Computed values

PET-MAD-S 1.6 (machine-learned potential) gives Sc4BiAs2Te (space group Cmmm) a speed of sound (shear waves, polycrystal) of 2.781 km s⁻¹ and a Debye temperature from elastic constants of 320.9 K. PET-OMAD-S (machine-learned potential) gives Bi3In4Sb (space group P-43m, #215) a speed of sound (shear waves, polycrystal) of 1.565 km s⁻¹ and a Debye temperature from elastic constants of 156.3 K. DFT (PBEsol) gives K2Al2Se3Te (space group C2) a speed of sound (shear waves, polycrystal) of 1.506 km s⁻¹ and a Debye temperature from elastic constants of 162.4 K. PET-MAD-S 1.6 (machine-learned potential) predicts that ordered MgTe0.75S0.25 (space group P-43m, #215) has a speed of sound (shear waves, polycrystal) of 2.093 km s⁻¹ and a Debye temperature from elastic constants of 223.5 K. DFT (PBEsol) gives ScYNa2Te4 (space group P2/m, #10) a speed of sound (shear waves, polycrystal) of 2.035 km s⁻¹ and a Debye temperature from elastic constants of 218.0 K. hybrid DFT (HSE06) gives MoRh2 (space group Immm) a speed of sound (shear waves, polycrystal) of 3.414 km s⁻¹ and a Debye temperature from elastic constants of 470.9 K. PET-OMAD-S (machine-learned potential) predicts that ordered RuAl1.75In1.25 (space group Cm, #8) has a speed of sound (shear waves, polycrystal) of 3.043 km s⁻¹ and a Debye temperature from elastic constants of 378.0 K. DFT (PBEsol) predicts that Co4V4SiGe3 (space group P-43m, #215) has a speed of sound (shear waves, polycrystal) of 3.739 km s⁻¹ and a Debye temperature from elastic constants of 523.8 K. DFT (PBEsol) gives ZnPt2In (space group Pmm2) a speed of sound (shear waves, polycrystal) of 1.457 km s⁻¹ and a Debye temperature from elastic constants of 196.1 K. HSEsol gives AlCdSiN3 (space group P2_1, #4) a speed of sound (shear waves, polycrystal) of 4.628 km s⁻¹ and a Debye temperature from elastic constants of 687.6 K. MACE-MPA-0 (machine-learned potential) gives Ir3Ni5Ta4 (space group C2/m, #12) a speed of sound (shear waves, polycrystal) of 2.593 km s⁻¹ and a Debye temperature from elastic constants of 357.9 K. PET-MAD-S 1.6 (machine-learned potential) gives SnPt4Si3S4 (space group P1, #1) a speed of sound (shear waves, polycrystal) of 3.010 km s⁻¹ and a Debye temperature from elastic constants of 385.6 K.